Simulation summary

When a H adatom on Mo(211) is calculated with transition-state theory on PBEsol with r²SCAN+rVV10's prefactor (remark: the same calculation in r2SCAN+rVV10 missed its lab check on barriers), the site-to-site jump frequency per path along the second-easiest direction at 25 °C is 5.5e+06 s⁻¹, the site-to-site jump frequency per path along the second-easiest direction at 100 °C is 1e+08 s⁻¹, the site-to-site jump frequency per path along the second-easiest direction at 250 °C is 2.9e+09 s⁻¹ and the site-to-site jump frequency per path along the second-easiest direction at 400 °C is 1.9e+10 s⁻¹. When an isolated H adatom on clean wurtzite ZnO(10-10) is calculated with transition-state theory on HSE06//r²SCAN+rVV10 with r²SCAN+rVV10's prefactor (remark: the same calculation in r2SCAN+rVV10 missed its lab check on barriers; the program warned about an electronic state), the site-to-site jump frequency per path along the second-easiest direction at 25 °C is 1.3e-13 s⁻¹, the site-to-site jump frequency per path along the second-easiest direction at 100 °C is 2.5e-08 s⁻¹, the site-to-site jump frequency per path along the second-easiest direction at 250 °C is 0.028 s⁻¹ and the site-to-site jump frequency per path along the second-easiest direction at 400 °C is 66 s⁻¹. We ran transition-state theory on PBEsol on a Pd adatom on Rh(110) (remark: the same calculation in r2SCAN+rVV10 missed its lab check on barriers) and found that its site-to-site jump frequency per path along the second-easiest direction at 25 °C is 1.2e-12 s⁻¹, its site-to-site jump frequency per path along the second-easiest direction at 100 °C is 9e-08 s⁻¹, its site-to-site jump frequency per path along the second-easiest direction at 250 °C is 0.033 s⁻¹ and its site-to-site jump frequency per path along the second-easiest direction at 400 °C is 39 s⁻¹. We ran transition-state theory on r²SCAN+rVV10 on a Pt adatom on Ag(110) (remark: this method missed its lab check on barriers; the adatom is metastable, as it's lower once it enters or rearranges the surface) and found that its site-to-site jump frequency per path along the second-easiest direction at 25 °C is 1.3e-22 s⁻¹, its site-to-site jump frequency per path along the second-easiest direction at 100 °C is 9.9e-16 s⁻¹, its site-to-site jump frequency per path along the second-easiest direction at 250 °C is 6.6e-08 s⁻¹ and its site-to-site jump frequency per path along the second-easiest direction at 400 °C is 0.0014 s⁻¹. We ran transition-state theory on HSE06//r²SCAN+rVV10 with r²SCAN+rVV10's prefactor on Si/GaAs(110) (single adatom, bare surface) (remark: the same calculation in r2SCAN+rVV10 missed its lab check on barriers; the adatom is metastable, as it's lower once it enters or rearranges the surface) and found that its site-to-site jump frequency per path along the second-easiest direction at 25 °C is 4.1e-05 s⁻¹, its site-to-site jump frequency per path along the second-easiest direction at 100 °C is 0.11 s⁻¹, its site-to-site jump frequency per path along the second-easiest direction at 250 °C is 900 s⁻¹ and its site-to-site jump frequency per path along the second-easiest direction at 400 °C is 130000 s⁻¹. We ran transition-state theory on PBEsol with r²SCAN+rVV10's prefactor on Hf/AlN(10-10) (single adatom, bare surface) (remark: the same calculation in r2SCAN+rVV10 missed its lab check on barriers; the adatom is metastable, as it's lower once it enters or rearranges the surface) and found that its site-to-site jump frequency per path along the second-easiest direction at 25 °C is 6.1e-47 s⁻¹, its site-to-site jump frequency per path along the second-easiest direction at 100 °C is 5.4e-35 s⁻¹, its site-to-site jump frequency per path along the second-easiest direction at 250 °C is 2.3e-21 s⁻¹ and its site-to-site jump frequency per path along the second-easiest direction at 400 °C is 8.2e-14 s⁻¹.